First-principles data

| formula | space group | system | functional | remark | result |
|---|---|---|---|---|---|
| NaPrTe2 | Fd-3m | I on Te's site | HSE06 | 4f levels left out | trap level E_t − E_v (0/+) 1.60 eV; donor ionization energy (0/+) 0.02 eV |
| theta-Al₂O₃ | - | defect pair of a fluorine dopant on an oxygen site and a hafnium dopant on an aluminum site | HSE06 | - | trap level E_t − E_v (0/2+) 4.84 eV; trap depth E_c − E_t (0/2+) 1.73 eV; acceptor ionization energy (−/0) 5.34 eV; trap depth E_c − E_t (−/0) 1.23 eV; trap level E_t − E_v (2−/−) 6.08 eV; trap depth E_c − E_t (2−/−) 0.49 eV |
| Cu₂CdGeSeS₃ | Cm | lithium dopant on a cadmium site | HSE06 | - | acceptor ionization energy (−/0) 0.07 eV; trap depth E_c − E_t (−/0) 1.34 eV |
| La₂Ti₂SiO₉ | C2/m | magnesium dopant on a lanthanum site, on the 4i (0.11, 0, 0.69) site | r²SCAN with HSE06 band edges | further charges may be stable | acceptor ionization energy (−/0) 1.18 eV; trap depth E_c − E_t (−/0) 3.08 eV |
| CsAsSe₂ | Pbca | germanium dopant on an arsenic site | HSE06 | - | trap level E_t − E_v (0/+) 0.33 eV; donor ionization energy (0/+) 1.67 eV; acceptor ionization energy (−/0) 0.79 eV; trap depth E_c − E_t (−/0) 1.21 eV |
| SrAlF₅ | P2₁/c | sulfur dopant on a fluorine site, Wyckoff position 4e at (0.22, 0.61, 0.85) | HSE06 | further charges may be stable | trap level E_t − E_v (2+/3+) 2.17 eV; trap depth E_c − E_t (2+/3+) 7.65 eV; trap level E_t − E_v (+/2+) 2.83 eV; trap depth E_c − E_t (+/2+) 6.99 eV; trap level E_t − E_v (0/+) 4.03 eV; donor ionization energy (0/+) 5.79 eV |
| Zn3TeS2 | Cc | N on Te's site | r²SCAN with HSE06 band edges | - | acceptor ionization energy (−/0) 0.07 eV; trap depth E_c − E_t (−/0) 2.50 eV |
| SnTe₃O₈ | Ia3̄ | tellurium-on-tin antisite defect | r²SCAN with HSE06 band edges | further charges may be stable | trap level E_t − E_v (0/2+) 2.33 eV; trap depth E_c − E_t (0/2+) 2.32 eV |
| NH₄CsF₂ | Pnma | sulfur dopant on a nitrogen site | r²SCAN with HSE06 band edges | - | trap level E_t − E_v (−/+) 4.92 eV; trap depth E_c − E_t (−/+) 2.80 eV |
| pirquitasite (Ag₂ZnSnS₄) | I4̄ | silver-site vacancy, Wyckoff site 2c, atomic coordinates 0, 0.5, 0.25 | HSE06 | - | trap level E_t − E_v (0/+) 0.07 eV; donor ionization energy (0/+) 1.56 eV; acceptor ionization energy (−/0) 0.08 eV; trap depth E_c − E_t (−/0) 1.55 eV |
| Ba₂Hf₃O₈ | C2/m | vanadium dopant on a hafnium site, Wyck. 4h, x/a = 0, y/b = 0.26, z/c = 0.5 | r²SCAN with HSE06 band edges | - | trap level E_t − E_v (0/+) 2.77 eV; donor ionization energy (0/+) 2.93 eV; acceptor ionization energy (−/0) 3.66 eV; trap depth E_c − E_t (−/0) 2.05 eV; trap level E_t − E_v (2−/−) 4.59 eV; trap depth E_c − E_t (2−/−) 1.11 eV |
| Ca4Ta2O9 | P21/c | O vacancy, site 4e at 0.2 0.7 0.63 | HSE06 | - | trap level E_t − E_v (+/2+) 3.87 eV; trap depth E_c − E_t (+/2+) 1.71 eV; trap level E_t − E_v (0/+) 4.50 eV; donor ionization energy (0/+) 1.08 eV; acceptor ionization energy (−/0) 5.30 eV; trap depth E_c − E_t (−/0) 0.28 eV |
| Ge5Si11 | Cm | P on Ge's site, site 2a at 0.53 0 0.61 | r²SCAN with HSE06 band edges | - | trap level E_t − E_v (0/+) 1.02 eV; donor ionization energy (0/+) 0.03 eV |
| HgCdTe2 | P-4m2 | Te on Hg's site | r²SCAN+rVV10 with HSE06 band edges | further charges may be stable | trap level E_t − E_v (+/2+) 0.10 eV; trap depth E_c − E_t (+/2+) 0.62 eV; trap level E_t − E_v (0/+) 0.29 eV; donor ionization energy (0/+) 0.42 eV |
| Sr₃O(CO₄) | I4/mcm | sodium dopant on a strontium site, Wyck. 8h, x/a = 0.18, y/b = 0.68, z/c = 0 | HSE06 | - | trap level E_t − E_v (−/+) 1.04 eV; trap depth E_c − E_t (−/+) 5.55 eV |
| DyOF | R-3m | S on F's site | r²SCAN with HSE06 band edges | further charges may be stable; 4f levels left out | trap level E_t − E_v (+/3+) 1.78 eV; trap depth E_c − E_t (+/3+) 4.88 eV; trap level E_t − E_v (−/+) 2.39 eV; trap depth E_c − E_t (−/+) 4.28 eV |